DFT results

HSE06 on r2SCAN geometries gives an O atom (bonded to 2 In and 1 Ga; 3.40 Å from the defect) at an O vacancy (charge 0; the missing O was bonded to 2 In and 1 Ga; nearest metals In at 1.6 Å, Ga at 1.6 Å, In at 2.3 Å, In at 3.2 Å and Ga at 3.5 Å) in non-crystalline In-Ga oxide of metal composition In:Ga = 3:1 (remark: such values missed their lab check; a learned potential made the glass) a quadrupole coupling C_Q of ¹⁷O of 4.38 MHz.